Q: What does hybrid DFT (HSE06) give for Fe₅Pt₂PdNi₂ (P4/mmm)?
A: The calculated band gap is 0.00 eV.